Relaxed structures from a DFT study of these cases:
- Ti in place of one Mo atom 0.1 Å below the Mo/Si-terminated tetragonal MoSi2(110) surface
- Ti in place of one Mo atom 2.3 Å below the Mo/Si-terminated tetragonal MoSi2(110) surface
- Ti in place of one Mo atom 4.6 Å below the Mo/Si-terminated tetragonal MoSi2(110) surface

They can include metastable forms, forms that only their symmetry keeps from distorting, and reference structures, such as a clean host or a free molecule. Many lattices were held, and may come from another functional. Learned potentials proposed many of the starting structures, and made any amorphous part.

A slab (17 Mo, 36 Si and 1 Ti atoms), relaxed in rev-vdW-DF2 with the first 18 atoms held:
54
Lattice="7.8727 0 0 -3.9298 6.8142 0 0 0 24.9" pbc="T T F"
Si -0.647 1.121 5.5
Mo 1.969 1.136 5.5
Si 4.585 1.15 5.5
Mo -1.965 3.407 5.5
Si 0.651 3.421 5.5
Si 3.292 3.393 5.5
Si -3.283 5.693 5.5
Si -0.642 5.664 5.5
Mo 1.974 5.678 5.5
Mo 0 0 7.773
Si 2.616 0.014 7.773
Si -1.318 2.286 7.773
Si 1.322 2.257 7.773
Mo 3.938 2.271 7.773
Si -2.612 4.529 7.773
Mo 0.004 4.543 7.773
Si 2.62 4.557 7.773
Si 1.327 6.8 7.773
Si -0.648 1.124 10.048
Mo 1.969 1.135 10.038
Si 4.587 1.147 10.048
Mo -1.964 3.407 10.038
Si 0.652 3.418 10.048
Si 3.29 3.396 10.048
Si -3.281 5.69 10.048
Si -0.644 5.667 10.048
Mo 1.974 5.678 10.038
Mo 0.009 0.005 12.312
Si 2.622 0.01 12.319
Si 1.322 2.264 12.319
Mo 3.939 2.271 12.304
Si 6.556 2.279 12.319
Mo -0.004 4.538 12.312
Si 2.627 4.546 12.32
Si 5.256 4.533 12.319
Si 1.321 6.811 12.32
Mo 1.974 5.678 14.531
Mo 1.977 1.14 14.58
Si 7.221 1.12 14.604
Si 4.576 1.166 14.629
Si 0.656 3.422 14.604
Si 3.301 3.376 14.629
Mo 5.9 3.402 14.58
Si -0.639 5.668 14.604
Si 4.586 5.689 14.604
Mo 0.035 4.56 16.748
Mo 3.912 6.796 16.749
Si 2.618 4.56 16.779
Si 1.329 6.796 16.779
Si 2.562 0.001 16.873
Si 1.284 2.216 16.874
Si -1.281 2.326 16.873
Si -2.558 4.541 16.874
Ti 3.938 2.271 16.986

A slab (17 Mo, 36 Si and 1 Ti atoms), relaxed in rev-vdW-DF2 with the first 18 atoms held:
54
Lattice="7.8727 0 0 -3.9298 6.8142 0 0 0 24.9" pbc="T T F"
Si -0.647 1.121 5.5
Mo 1.969 1.136 5.5
Si 4.585 1.15 5.5
Mo -1.965 3.407 5.5
Si 0.651 3.421 5.5
Si 3.292 3.393 5.5
Si -3.283 5.693 5.5
Si -0.642 5.664 5.5
Mo 1.974 5.678 5.5
Mo 0 0 7.773
Si 2.616 0.014 7.773
Si -1.318 2.286 7.773
Si 1.322 2.257 7.773
Mo 3.938 2.271 7.773
Si -2.612 4.529 7.773
Mo 0.004 4.543 7.773
Si 2.62 4.557 7.773
Si 1.327 6.8 7.773
Mo 1.974 1.138 10.042
Si 4.59 1.147 10.047
Mo -1.965 3.407 10.034
Si 0.651 3.416 10.047
Si 3.292 3.399 10.047
Si -0.648 5.667 10.047
Mo 1.969 5.676 10.042
Si -0.65 1.126 10.057
Si -3.28 5.688 10.057
Mo 0 0 12.302
Si 2.62 0.007 12.321
Si -1.316 2.282 12.329
Si 1.318 2.264 12.321
Mo 3.944 2.275 12.308
Si -2.613 4.532 12.329
Mo -0.001 4.539 12.308
Si 2.625 4.55 12.321
Si 1.323 6.807 12.321
Si -0.652 1.13 14.61
Mo 1.974 1.138 14.562
Si 4.578 1.14 14.608
Ti -1.965 3.407 14.627
Si 0.663 3.422 14.608
Si 3.28 3.392 14.608
Si -3.278 5.684 14.61
Si -0.635 5.674 14.608
Mo 1.969 5.676 14.562
Mo 0 0 16.767
Mo 3.949 2.277 16.761
Mo -0.006 4.537 16.761
Si 2.606 0.034 16.867
Si 1.335 2.238 16.867
Si -1.321 2.29 16.943
Si -2.609 4.523 16.943
Si 2.608 4.576 16.867
Si 1.337 6.779 16.867

A slab (17 Mo, 36 Si and 1 Ti atoms), relaxed in rev-vdW-DF2 with the first 18 atoms held:
54
Lattice="7.8727 0 0 -3.9298 6.8142 0 0 0 24.9" pbc="T T F"
Si -0.647 1.121 5.5
Mo 1.969 1.136 5.5
Si 4.585 1.15 5.5
Mo -1.965 3.407 5.5
Si 0.651 3.421 5.5
Si 3.292 3.393 5.5
Si -3.283 5.693 5.5
Si -0.642 5.664 5.5
Mo 1.974 5.678 5.5
Mo 0 0 7.773
Si 2.616 0.014 7.773
Si -1.318 2.286 7.773
Si 1.322 2.257 7.773
Mo 3.938 2.271 7.773
Si -2.612 4.529 7.773
Mo 0.004 4.543 7.773
Si 2.62 4.557 7.773
Si 1.327 6.8 7.773
Mo 1.968 1.135 10.036
Si 4.587 1.147 10.048
Mo -1.964 3.408 10.036
Si 3.29 3.395 10.048
Mo 1.974 5.678 10.03
Si 7.223 1.124 10.053
Si 0.654 3.419 10.053
Si -0.643 5.668 10.053
Si 4.591 5.689 10.053
Mo 0.001 0 12.316
Si 2.615 0.005 12.325
Si 5.247 0.003 12.327
Si -1.31 2.282 12.325
Si 1.314 2.261 12.325
Ti 3.939 2.271 12.326
Si -2.611 4.538 12.325
Mo 0.004 4.542 12.316
Si 2.631 4.539 12.327
Si -0.646 1.121 14.614
Mo 1.969 1.135 14.579
Si 4.58 1.16 14.628
Mo -1.965 3.407 14.579
Si 0.65 3.422 14.614
Si 3.297 3.383 14.628
Si -3.283 5.694 14.614
Si -0.642 5.663 14.614
Mo 1.974 5.678 14.58
Mo 0.005 0.003 16.77
Mo 3.939 2.271 16.799
Mo -0.001 4.539 16.771
Si 2.608 0.033 16.88
Si 1.335 2.241 16.88
Si 6.543 2.301 16.88
Si 5.269 4.51 16.88
Si 2.61 4.575 16.863
Si 1.337 6.782 16.863
